Li₂TaNbO₆ (space group #146) / GGA-PBE / formation enthalpy -2.64 eV atom⁻¹
ScIn₂AlGa₂N₆ (space group #8) / GGA-PBE / formation enthalpy -0.55 eV atom⁻¹
ZnI₂O₆ (space group #143) / PBE+D3 (remark: doubtful: it includes the strain energy of another functional's geometry) / formation enthalpy -0.37 eV atom⁻¹
Co2NiSi6 (space group I4/mmm) / r²SCAN / formation enthalpy -0.43 eV atom⁻¹
Fe2CoPt2Ni3 (space group C2/m) / r²SCAN (remark: doubtful: it includes the strain energy of another functional's geometry) / formation enthalpy -0.19 eV atom⁻¹
WMo₃SeTe₇ (space group #6) / rev-vdW-DF2 (remark: doubtful: it includes the strain energy of another functional's geometry) / formation enthalpy -0.14 eV atom⁻¹
AuCu₂Sn₃ (space group #12) / LDA / formation enthalpy -0.02 eV atom⁻¹
Ti₂Se₃Te (space group #156) / PBE+D3(BJ) / formation enthalpy -0.89 eV atom⁻¹